Relaxed structures from a DFT study of these cases:
- a Ge dangling bond (backed by two Ge and one O) with added OH near the interface of Al2O3 on Ge(001)
- a Ge dangling bond (backed by two Ge and one O) near the interface of Al2O3 on Ge(001)

They can include metastable forms and reference structures, such as a clean host or a free molecule. Learned potentials proposed many of the starting structures, and made any amorphous part.

A periodic cell (Al52Ge96H4O91), relaxed in r2SCAN:
243
Lattice="11.3521 0 0 0 11.3521 0 0.9681 0.4424 29.8057" pbc="T T T"
O 6.511 0.331 0.071
O 8.53 8.791 0.17
Ge 4.464 4.232 0.442
Ge 2.149 1.985 0.581
Ge 7.653 1.503 0.797
Ge 10.649 4.87 0.759
Ge 1.122 6.532 0.812
Ge 7.503 7.449 0.85
Ge 5.203 10.732 0.801
Ge 9.906 9.717 0.928
Ge 6.069 3.008 1.944
Ge 3.152 5.756 1.935
Ge 0.382 3.062 1.965
Ge 3.397 0.44 2.089
Ge 8.911 5.873 2.12
Ge 0.304 8.487 2.088
Ge 5.949 8.784 2.118
Ge 8.896 0.102 2.286
Ge 1.805 10.144 3.29
Ge 7.41 4.459 3.423
Ge 4.506 7.259 3.387
Ge 10.39 1.597 3.467
Ge 1.84 4.355 3.493
Ge 4.749 1.71 3.607
Ge 10.252 7.257 3.645
Ge 7.438 10.048 3.63
Ge 8.87 3.013 4.828
Ge 5.995 5.888 4.834
Ge 3.137 8.704 4.814
Ge 0.44 0.168 4.853
Ge 0.382 5.782 4.9
Ge 6.058 0.175 4.975
Ge 3.233 3.027 4.977
Ge 8.863 8.675 5.032
Ge 1.815 1.563 6.336
Ge 7.492 1.606 6.329
Ge 10.284 4.398 6.291
Ge 4.627 4.485 6.329
Ge 7.409 7.238 6.345
Ge 1.749 7.275 6.286
Ge 4.578 10.086 6.28
Ge 10.325 10.141 6.313
Ge 3.207 0.133 7.737
Ge 8.901 0.187 7.739
Ge 0.34 2.984 7.706
Ge 6.037 3.025 7.715
Ge 8.864 5.812 7.71
Ge 3.183 5.878 7.718
Ge 0.335 8.675 7.719
Ge 5.993 8.688 7.714
Ge 4.621 1.577 9.135
Ge 1.755 4.426 9.117
Ge 7.465 4.407 9.134
Ge 10.256 7.249 9.143
Ge 4.588 7.282 9.134
Ge 1.759 10.084 9.117
Ge 7.435 10.105 9.121
Ge 10.297 1.596 9.16
Ge 0.371 0.162 10.524
Ge 3.137 2.958 10.53
Ge 6.034 5.85 10.486
Ge 3.146 8.671 10.528
Ge 6.056 0.187 10.568
Ge 8.851 2.987 10.563
Ge 11.692 5.834 10.561
Ge 8.822 8.669 10.55
Ge 4.601 4.416 11.832
Ge 4.551 10.108 11.891
Ge 10.265 10.136 11.893
Ge 1.73 1.544 12.022
Ge 7.479 1.582 12.037
Ge 10.292 4.37 11.968
Ge 7.386 7.239 11.974
Ge 1.738 7.293 11.985
Ge 5.961 3.053 13.316
Ge 3.21 5.796 13.261
Ge 8.861 5.801 13.332
Ge 5.897 8.691 13.315
Ge 11.65 8.78 13.352
Ge 3.173 11.448 13.408
Ge 8.989 11.529 13.429
Ge 11.585 2.879 13.463
Ge 1.832 4.327 14.633
Ge 7.389 10.103 14.608
Ge 4.679 1.504 14.739
Ge 10.225 7.322 14.689
Ge 7.467 4.352 14.765
Ge 4.493 7.235 14.76
Ge 1.653 10.17 14.912
Ge 10.146 1.652 15.152
Ge 11.785 5.882 15.826
Ge 6.486 0.507 15.983
Ge 6.276 6.077 15.979
Ge 8.575 8.575 16.027
Ge 3.119 2.799 16.094
Ge 2.768 8.368 16.146
Ge 7.933 2.511 16.352
Ge 0.573 0.449 16.559
O 7.507 7.223 16.659
O 1.503 7.062 16.824
H 11.05 5.181 16.98
O 1.773 1.917 17.07
O 6.366 3.179 17.339
O 9.096 9.509 17.376
H 5.994 11.544 17.384
O 3.55 9.161 17.451
O 3.57 3.574 17.627
O 5.763 5.869 17.697
O 8.694 2.367 18.024
O 6.438 9.126 18.147
O 11.706 11 18.068
Al 5.228 4.245 18.376
Al 1.824 3.158 18.55
Al 0.981 6.769 18.591
Al 6.565 7.346 18.557
Al 4.753 9.174 18.671
O 1.672 5.097 18.809
Al 7.028 2.455 18.944
O 11.391 3.081 18.936
Al 8.315 9.378 18.971
O 5.716 1.359 19.183
O 1.254 8.342 19.177
O 10.73 6.219 19.307
O 8.106 7.587 19.394
Al 11.663 9.783 19.376
Al 9.857 2.247 19.5
O 5.011 7.671 19.55
O 6.604 3.996 19.707
O 4.343 4.77 19.806
O 10.029 9.168 19.831
O 4.406 10.418 19.879
O 7.635 10.721 19.922
Al 11.19 4.593 20.009
O 2.46 2.991 20.199
Al 5.952 11.352 20.156
O 8.083 1.927 20.297
Al 2.696 4.91 20.338
Al 9.757 7.437 20.332
O 10.225 0.708 20.489
O 9.756 3.755 20.657
O 1.29 10.68 20.707
Al 5.6 4.423 21.118
O 2.95 6.55 21.105
Al 3.041 10.467 21.056
Al 8.512 0.351 21.236
O 1.047 4.939 21.275
Al 4.526 7.5 21.26
Al 8.387 3.141 21.577
Al 11.499 0.375 21.675
O 5.644 6.109 21.681
O 11.149 7.322 21.698
Al 2.637 2.339 21.837
O 8.746 6.98 21.832
Al 1.387 6.581 21.939
O 6.195 11.554 21.922
O 3.394 0.639 21.99
O 4.537 3.296 22.027
O 6.16 8.491 22.017
O 3.462 8.983 21.958
O 0.881 1.842 22.298
Al 7.039 6.985 22.3
O 7.245 4.189 22.36
O 8.443 10.365 22.439
O 8.763 1.68 22.526
Al 4.86 0.586 23.031
Al 6.725 9.878 22.971
Al 10.038 7.037 23.052
O 11.063 10.823 23.154
O 2.52 3.189 23.455
O 1.669 6.638 23.611
Al 3.834 9.073 23.706
Al 4.242 3.45 23.757
O 5.097 10.354 23.793
Al 9.358 10.051 23.93
Al 0.829 2.626 24.012
O 7.323 6.423 23.974
Al 7.075 4.568 24.115
Al 8.791 1.784 24.237
O 10.333 5.685 24.214
O 10.115 8.379 24.164
O 4.782 1.82 24.292
O 4.435 7.599 24.318
O 10.228 2.821 24.446
O 7.589 9.156 24.416
O 5.262 4.748 24.49
Al 0.886 10.796 24.484
O 7.298 2.692 24.633
O 2.502 9.964 24.57
Al 12.069 5.837 24.724
O 1.23 1.129 24.977
O 8.869 11.524 24.975
O 0.856 4.147 25.165
Al 7.594 7.621 25.289
Al 9.885 4.327 25.41
Al 4.913 6.349 25.375
O 8.113 4.654 25.699
O 11.234 9.978 25.672
Al 5.037 1.517 26.041
Al 10.713 8.213 25.956
O 11.938 6.841 26.181
Al 3.13 10.045 26.289
O 3.662 0.489 26.387
Al 7.228 3.214 26.373
O 6.33 6.954 26.414
O 8.973 7.728 26.387
O 6.438 0.503 26.501
Al 2.06 1.346 26.597
O 2.799 2.965 26.553
O 3.816 5.809 26.665
Al 8.332 11.677 26.713
O 5.472 3.109 26.817
Al 0.956 3.758 26.944
O 2.646 8.377 26.877
O 8.434 2.147 27.034
O 4.717 9.507 26.969
O 10.473 3.98 27.05
Al 2.122 6.667 27.237
O 1.672 10.922 27.242
Al 3.709 4.157 27.44
Al 11.227 10.513 27.434
O 11.971 2.084 27.469
O 7.822 10.022 27.509
Al 6.08 10.429 27.47
O 9.963 11.718 27.513
O 10.668 8.853 27.721
Al 10.148 2.231 27.757
O 1.891 4.941 27.839
Al 8.93 8.678 27.936
Al 6.404 6.83 28.215
Al 3.812 8.459 28.285
O 6.286 5.184 28.818
O 2.509 7.275 28.939
O 7.987 7.486 28.929
O 5.215 7.76 29.003
Al 2.069 11.075 28.976
O 2.67 1.312 29.137
O 5.442 10.802 29.07
H 11.069 5.041 29.177
H 4.225 10.356 29.312
O 11.739 10.781 29.317
O 4.072 3.698 29.358
O 3.26 9.867 29.359
O 9.766 2.565 29.47

A periodic cell (Al52Ge96H4O91), relaxed in r2SCAN:
243
Lattice="11.3521 0 0 0 11.3521 0 0.9681 0.4424 29.8057" pbc="T T T"
O 8.437 8.715 0.053
O 1.978 9.393 0.07
Ge 4.883 10.555 0.429
Ge 1.991 1.948 0.542
Ge 4.304 4.238 0.49
Ge 7.374 1.372 0.66
Ge 10.468 4.805 0.755
Ge 7.375 7.407 0.781
Ge 0.929 6.444 0.919
Ge 9.777 9.679 0.87
Ge 3.237 0.311 1.94
Ge 5.905 2.927 1.891
Ge 0.196 2.979 1.931
Ge 5.721 8.727 1.926
Ge 2.967 5.675 2.021
Ge 8.745 5.835 2.104
Ge 0.149 8.451 2.076
Ge 8.658 11.372 2.185
Ge 1.657 10.09 3.247
Ge 4.365 7.222 3.346
Ge 10.18 1.503 3.393
Ge 7.256 4.383 3.372
Ge 4.572 1.594 3.499
Ge 1.648 4.243 3.504
Ge 7.208 9.965 3.521
Ge 10.088 7.219 3.626
Ge 0.272 0.106 4.797
Ge 8.726 2.956 4.785
Ge 5.856 5.832 4.786
Ge 3.006 8.669 4.781
Ge 5.902 0.116 4.91
Ge 3.087 2.912 4.928
Ge 0.221 5.731 4.879
Ge 8.662 8.626 4.97
Ge 1.624 7.22 6.245
Ge 1.657 1.489 6.303
Ge 7.349 1.543 6.277
Ge 10.141 4.338 6.266
Ge 4.485 4.408 6.266
Ge 7.264 7.177 6.317
Ge 4.448 10.041 6.254
Ge 10.162 10.078 6.257
Ge 8.777 0.144 7.7
Ge 11.572 2.941 7.681
Ge 5.916 2.977 7.673
Ge 3.066 5.822 7.674
Ge 8.742 5.768 7.685
Ge 5.872 8.646 7.69
Ge 11.558 8.63 7.672
Ge 3.077 11.437 7.71
Ge 4.508 1.535 9.106
Ge 10.186 1.547 9.131
Ge 1.649 4.382 9.093
Ge 7.351 4.359 9.107
Ge 4.477 7.231 9.103
Ge 10.153 7.202 9.117
Ge 1.642 10.033 9.089
Ge 7.331 10.062 9.098
Ge 5.963 0.157 10.545
Ge 3.048 2.931 10.511
Ge 8.763 2.955 10.54
Ge 5.942 5.82 10.464
Ge 11.608 5.806 10.545
Ge 3.051 8.632 10.504
Ge 8.742 8.64 10.53
Ge 11.631 11.482 10.502
Ge 4.52 4.389 11.818
Ge 4.47 10.071 11.873
Ge 10.2 10.097 11.886
Ge 1.652 1.513 12.005
Ge 7.403 1.554 12.02
Ge 10.214 4.339 11.952
Ge 7.311 7.209 11.951
Ge 1.667 7.26 11.982
Ge 5.907 3.05 13.3
Ge 3.154 5.778 13.267
Ge 8.8 5.787 13.317
Ge 5.841 8.668 13.303
Ge 11.607 8.764 13.36
Ge 3.115 11.434 13.396
Ge 8.929 11.502 13.411
Ge 11.533 2.866 13.457
Ge 1.783 4.312 14.648
Ge 7.338 10.082 14.6
Ge 4.643 1.494 14.715
Ge 10.178 7.302 14.683
Ge 7.421 4.341 14.761
Ge 4.465 7.206 14.768
Ge 1.632 10.153 14.931
Ge 10.122 1.613 15.142
Ge 11.748 5.882 15.845
Ge 6.451 0.502 15.964
Ge 6.264 6.077 16.017
Ge 8.549 8.571 16.027
Ge 3.11 2.793 16.098
Ge 2.779 8.364 16.172
Ge 7.947 2.494 16.331
Ge 0.58 0.446 16.585
O 7.501 7.22 16.677
O 1.481 7.068 16.827
H 11.028 5.191 17.014
O 1.791 1.906 17.093
O 6.421 3.23 17.33
H 5.928 11.516 17.344
O 9.11 9.496 17.368
O 3.592 9.097 17.495
O 3.594 3.559 17.637
O 5.757 5.892 17.743
O 8.752 2.38 17.999
O 11.743 11.002 18.101
O 6.459 9.124 18.202
Al 5.259 4.244 18.391
Al 1.885 3.161 18.583
Al 1.028 6.784 18.602
Al 6.583 7.353 18.632
Al 4.774 9.154 18.744
O 1.723 5.115 18.83
Al 7.108 2.474 18.919
O 5.836 1.317 19.047
O 11.454 3.085 18.959
Al 8.387 9.365 18.987
O 1.326 8.344 19.207
O 10.789 6.232 19.329
O 8.159 7.579 19.423
Al 11.747 9.793 19.416
Al 9.914 2.241 19.511
O 6.632 3.982 19.711
O 5.067 7.688 19.676
O 4.378 4.751 19.839
O 10.101 9.161 19.83
O 4.488 10.436 19.933
Al 11.255 4.606 20.022
O 7.732 10.686 19.972
Al 6.053 11.363 20.091
O 2.506 3.021 20.246
O 8.168 1.952 20.284
Al 9.832 7.44 20.341
Al 2.736 4.955 20.364
O 10.29 0.726 20.533
O 9.823 3.776 20.662
O 1.402 10.702 20.737
Al 5.645 4.408 21.128
O 3.015 6.578 21.154
Al 3.159 10.472 21.164
Al 8.459 0.383 21.321
O 1.09 4.992 21.297
Al 4.577 7.528 21.425
Al 8.464 3.156 21.572
Al 11.623 0.452 21.651
O 5.692 6.083 21.714
O 11.233 7.41 21.734
O 6.428 0.494 21.772
O 8.863 6.915 21.833
Al 2.739 2.374 21.88
O 3.525 0.694 21.997
Al 1.452 6.63 21.97
O 4.643 3.244 22.078
O 6.373 8.442 22.052
O 3.619 9.041 22.116
O 7.317 4.219 22.331
Al 7.15 6.884 22.255
O 0.998 1.88 22.367
O 8.87 1.716 22.544
O 8.542 10.367 22.615
Al 5.089 0.74 22.9
Al 10.123 7.092 23.073
Al 6.906 9.755 23.056
O 11.28 10.91 23.166
O 2.606 3.269 23.499
O 1.722 6.681 23.638
O 5.35 10.48 23.579
Al 4.326 3.448 23.812
O 7.442 6.389 23.948
Al 9.772 10.252 23.94
Al 4.107 9.171 23.957
Al 0.945 2.688 24.089
Al 7.14 4.559 24.09
O 4.51 7.481 24.125
O 10.061 8.464 24.176
O 4.829 1.803 24.309
Al 8.896 1.839 24.256
O 10.422 5.8 24.311
O 10.321 2.893 24.469
O 5.339 4.742 24.536
O 7.388 2.742 24.566
O 2.602 10.038 24.645
Al 1.072 10.923 24.551
O 7.299 9.065 24.73
Al 0.821 5.916 24.801
O 9.029 11.566 24.968
O 1.36 1.229 25.118
O 0.915 4.224 25.239
Al 4.914 6.357 25.35
Al 9.946 4.394 25.43
Al 7.697 7.412 25.358
O 11.257 10.074 25.604
O 8.162 4.694 25.695
Al 10.757 8.264 25.943
O 4.823 9.512 25.854
Al 5.174 1.451 26.026
Al 6.461 9.961 26.063
O 12.123 7.041 26.191
O 6.584 11.725 26.159
Al 7.293 3.224 26.321
Al 3.25 10.121 26.343
O 6.323 6.936 26.436
O 9.093 7.581 26.402
O 3.782 0.535 26.63
O 2.785 3.053 26.711
O 3.785 5.905 26.674
Al 8.379 11.668 26.703
O 5.639 2.964 26.818
Al 2.135 1.406 26.859
O 8.489 2.139 26.936
Al 0.941 3.817 27.009
O 10.468 4.04 27.088
O 2.911 8.594 27.23
O 7.892 9.914 27.23
Al 2.223 6.84 27.326
O 1.691 10.938 27.305
Al 11.239 10.574 27.426
O 11.941 2.153 27.571
Al 3.531 4.337 27.588
O 9.957 11.739 27.552
O 10.687 8.912 27.664
Al 10.122 2.259 27.782
O 1.836 5.078 27.878
Al 8.948 8.633 27.905
Al 6.269 6.883 28.243
H 4.816 11.307 28.179
O 5.197 10.519 28.616
O 6.007 5.245 28.819
O 7.913 7.439 28.852
Al 3.668 8.611 28.861
O 2.62 1.287 29.025
H 10.937 5.015 29.147
O 2.468 7.247 29.095
O 5.191 7.881 29.113
Al 2.007 11.01 29.096
O 11.635 10.846 29.328
O 9.536 2.546 29.444
O 3.917 3.718 29.39
O 7.177 0.699 29.641

A periodic cell (Al52Ge96H4O91), relaxed in r2SCAN:
243
Lattice="11.3521 0 0 0 11.3521 0 0.9681 0.4424 29.8057" pbc="T T T"
O 8.432 8.749 0.049
O 1.797 9.33 0.186
Ge 4.324 4.253 0.507
Ge 4.826 10.549 0.504
Ge 7.329 1.336 0.633
Ge 1.995 1.966 0.564
Ge 10.459 4.803 0.773
Ge 7.371 7.44 0.774
Ge 0.93 6.43 0.925
Ge 9.786 9.695 0.864
Ge 5.896 2.909 1.895
Ge 3.212 0.329 1.994
Ge 0.195 2.988 1.953
Ge 2.973 5.679 2.029
Ge 0.183 8.466 2.031
Ge 5.726 8.732 1.97
Ge 8.739 5.859 2.104
Ge 8.644 11.371 2.176
Ge 1.641 10.09 3.271
Ge 10.165 1.504 3.393
Ge 7.253 4.385 3.361
Ge 4.364 7.22 3.364
Ge 4.571 1.602 3.527
Ge 1.651 4.254 3.519
Ge 7.215 9.97 3.544
Ge 10.101 7.251 3.61
Ge 0.25 0.104 4.807
Ge 8.719 2.962 4.785
Ge 5.849 5.82 4.791
Ge 3.001 8.669 4.795
Ge 5.9 0.117 4.926
Ge 3.079 2.917 4.946
Ge 0.209 5.744 4.875
Ge 8.666 8.623 4.978
Ge 1.645 1.486 6.307
Ge 7.346 1.548 6.284
Ge 10.137 4.342 6.263
Ge 4.481 4.408 6.279
Ge 1.615 7.22 6.252
Ge 7.258 7.173 6.316
Ge 4.442 10.039 6.264
Ge 10.152 10.075 6.272
Ge 8.768 0.144 7.708
Ge 11.563 2.941 7.681
Ge 5.91 2.975 7.682
Ge 3.058 5.822 7.68
Ge 8.734 5.766 7.686
Ge 5.865 8.639 7.693
Ge 11.552 8.629 7.68
Ge 3.065 11.435 7.714
Ge 4.498 1.53 9.108
Ge 10.18 1.546 9.133
Ge 1.641 4.379 9.094
Ge 7.346 4.357 9.11
Ge 4.469 7.228 9.107
Ge 10.144 7.199 9.117
Ge 1.634 10.03 9.097
Ge 7.321 10.057 9.099
Ge 3.039 2.926 10.512
Ge 8.755 2.95 10.541
Ge 5.933 5.815 10.467
Ge 11.598 5.8 10.543
Ge 3.043 8.629 10.507
Ge 8.732 8.635 10.531
Ge 5.952 11.502 10.545
Ge 11.62 11.479 10.507
Ge 4.513 4.381 11.817
Ge 10.207 4.332 11.95
Ge 4.463 10.065 11.875
Ge 10.182 10.096 11.888
Ge 1.643 1.508 12.006
Ge 7.392 1.547 12.016
Ge 7.304 7.203 11.953
Ge 1.654 7.255 11.977
Ge 5.9 3.039 13.299
Ge 3.139 5.768 13.256
Ge 8.792 5.774 13.316
Ge 5.833 8.662 13.303
Ge 11.591 8.758 13.354
Ge 3.108 11.428 13.393
Ge 8.91 11.498 13.416
Ge 11.522 2.861 13.458
Ge 1.775 4.305 14.645
Ge 7.32 10.077 14.612
Ge 4.634 1.485 14.715
Ge 10.17 7.288 14.677
Ge 7.426 4.315 14.762
Ge 4.454 7.192 14.751
Ge 1.62 10.145 14.917
Ge 10.113 1.605 15.142
Ge 11.745 5.877 15.842
Ge 6.435 0.496 15.98
Ge 6.252 6.053 15.986
Ge 8.55 8.565 16.016
Ge 3.105 2.788 16.091
Ge 2.774 8.359 16.147
Ge 7.946 2.467 16.349
Ge 0.573 0.44 16.565
O 7.467 7.227 16.672
O 1.486 7.061 16.82
H 11.027 5.192 17.016
O 1.783 1.898 17.084
O 6.398 3.147 17.358
O 3.609 9.129 17.441
O 9.13 9.481 17.358
H 5.91 11.534 17.369
O 3.594 3.542 17.635
O 5.777 5.848 17.715
O 8.739 2.345 18.028
O 11.724 11.005 18.086
O 6.502 9.152 18.189
Al 5.268 4.218 18.387
Al 6.621 7.345 18.545
Al 1.882 3.145 18.572
Al 1.03 6.772 18.593
Al 4.803 9.172 18.672
O 1.721 5.099 18.816
Al 7.091 2.43 18.956
O 11.452 3.073 18.962
Al 8.389 9.363 18.97
O 5.813 1.301 19.201
O 1.325 8.342 19.184
O 10.791 6.221 19.329
O 8.166 7.573 19.394
Al 11.741 9.788 19.385
Al 9.913 2.238 19.51
O 5.072 7.674 19.561
O 6.644 3.965 19.711
O 4.393 4.759 19.824
O 10.103 9.162 19.822
O 4.495 10.401 19.907
Al 11.25 4.593 20.022
O 7.76 10.678 19.994
O 2.522 3.006 20.23
Al 6.07 11.297 20.168
O 8.16 1.904 20.315
Al 2.743 4.931 20.338
Al 9.829 7.44 20.331
O 10.326 0.717 20.538
O 9.81 3.758 20.658
O 1.408 10.708 20.691
Al 5.661 4.422 21.124
O 3.003 6.579 21.093
Al 3.147 10.482 21.089
Al 8.608 0.338 21.298
O 1.101 4.969 21.287
Al 4.575 7.509 21.27
Al 8.451 3.137 21.58
Al 11.674 0.452 21.656
O 5.692 6.12 21.683
O 11.229 7.388 21.716
O 8.84 6.979 21.829
Al 2.768 2.392 21.882
Al 1.449 6.611 21.943
O 6.34 11.535 21.94
O 3.51 0.656 22.016
O 6.3 8.5 22.018
O 3.571 9.013 22.022
O 4.615 3.288 22.064
O 1.02 1.896 22.349
O 7.299 4.224 22.307
Al 7.124 6.964 22.254
O 8.871 1.692 22.544
O 8.595 10.343 22.583
Al 4.992 0.617 23.034
Al 6.853 9.865 22.974
Al 10.116 7.113 23.065
O 11.354 10.89 23.164
O 2.621 3.262 23.511
O 1.764 6.693 23.605
Al 4.342 3.457 23.814
Al 3.94 9.094 23.785
O 5.237 10.379 23.811
O 7.422 6.423 23.928
Al 9.814 10.25 23.913
Al 0.953 2.697 24.086
Al 7.146 4.59 24.071
O 10.108 8.478 24.169
O 4.857 1.817 24.312
Al 8.918 1.857 24.257
O 10.447 5.819 24.28
O 4.476 7.575 24.333
O 10.348 2.914 24.431
O 7.414 2.783 24.523
O 5.339 4.772 24.53
Al 1.118 10.916 24.589
O 7.312 9.079 24.654
O 2.663 10.004 24.702
Al 0.849 5.946 24.782
O 9.087 11.57 24.929
O 1.367 1.238 25.11
O 0.925 4.252 25.225
Al 9.975 4.415 25.405
Al 4.924 6.35 25.428
Al 7.686 7.432 25.353
O 11.298 10.075 25.619
O 8.19 4.726 25.657
Al 10.775 8.284 25.947
Al 6.561 10.034 25.954
O 6.664 0.441 26.062
Al 5.204 1.468 26.056
O 12.143 7.064 26.17
Al 7.332 3.245 26.285
O 9.095 7.622 26.383
Al 3.358 10.142 26.414
O 3.763 0.587 26.524
O 6.352 6.904 26.455
O 5.042 9.608 26.533
O 2.787 3.093 26.73
O 3.795 5.918 26.741
Al 8.445 11.697 26.659
O 8.562 2.163 26.837
O 5.701 2.977 26.811
Al 2.158 1.427 26.853
Al 0.944 3.844 27
O 10.477 4.063 27.069
O 7.947 9.973 27.179
O 2.889 8.624 27.272
O 1.723 10.966 27.331
Al 2.222 6.887 27.353
Al 11.274 10.586 27.443
O 9.998 0.41 27.529
O 11.956 2.181 27.564
Al 3.477 4.377 27.646
O 10.701 8.924 27.672
Al 10.145 2.275 27.766
O 1.799 5.116 27.888
Al 8.954 8.673 27.893
H 5.332 10.22 27.98
Al 6.256 6.894 28.267
O 7.894 7.506 28.842
O 6.087 5.247 28.867
Al 3.671 8.667 28.928
O 4.898 10.444 28.86
O 2.619 1.31 29.054
O 2.467 7.257 29.116
Al 2.014 11.031 29.125
H 10.93 4.989 29.169
O 5.141 7.807 29.181
O 11.624 10.898 29.331
O 9.464 2.529 29.4
O 3.91 3.755 29.409
O 7.108 0.655 29.63
